Computed values

Calculations on Pb_In (site 2 of 3) in In3Al2N5 [R3m, #160] (1 in every 12 substituted) with r2SCAN+rVV10 yield an energy of substitution of 2.49 eV. With DFT-PBE, we obtain for Sb substituting for Ir in Ba2CaIrO6 [Fm-3m] (1 in 4) (remark: not the ground state; doubtful) an energy of substitution of -2.48 eV. Calculations on Nb_Ta in TaWSSe3 [P3m1, #156] (1 in every 4 substituted) with PBE+D3(BJ) yield an energy of substitution of -0.07 eV. With TPSS, we obtain for Cd_In in Ni3InBi [P-6m2, #187] (1 in every 6 substituted) (remark: doubtful: it includes the strain energy of another functional's geometry) an energy of substitution of 0.64 eV.